First-principles data

[r²SCAN+rVV10] Ge3Te2Se (10-12) surface in P-3m1: VBM depth below vacuum = 4.39 eV
[r²SCAN] Li2SO4·H2O (001) surface in P2_1: VBM depth below vacuum = 7.32 eV
[r²SCAN] Ca3MoO6 (21-34) surface in R-3: VBM depth below vacuum = 4.58 eV
[r²SCAN] Gd2S3-type scandium(III) oxide (100) surface: VBM depth below vacuum = 6.90 eV
[r²SCAN+rVV10] trigonal Se in P3121, (10-10) surface: VBM depth below vacuum = 5.33 eV [observed: Se (P3121): ionisation energy = 6 eV (photoemission threshold)]
[r²SCAN] Sr3CrN3 (0001) surface in P6_3/m, spin polarization neglected: VBM depth below vacuum = 2.48 eV
[r²SCAN+rVV10] BiInTe2 (0001) surface in R-3m: VBM depth below vacuum = 4.28 eV
[r²SCAN+rVV10] CaB4O6F2 in P-1, (001) surface: VBM depth below vacuum = 7.72 eV
[r²SCAN+U] ilmenite-type manganese metastannate (0001) surface: VBM depth below vacuum = 5.01 eV
[r²SCAN] TlCu3S2 (001) surface in C2/m: VBM depth below vacuum = 3.49 eV
[r²SCAN] CuPS (100) surface in Pbcn: VBM depth below vacuum = 4.63 eV
[r²SCAN] Y2(SeO3)2(SeO4) in C2/c, (110) facet: VBM depth below vacuum = 7.36 eV
[r²SCAN] LiLa4CuO8 in Cmmm, (110) surface: VBM depth below vacuum = 3.52 eV
[r²SCAN] HgGa2O4 (100) surface in Fd-3m: VBM depth below vacuum = 6.06 eV
[r²SCAN+rVV10] CaCdTe2 (100) surface in I-42d: VBM depth below vacuum = 5.77 eV
[r²SCAN] La2TiN3 (103) surface in Immm: VBM depth below vacuum = 2.88 eV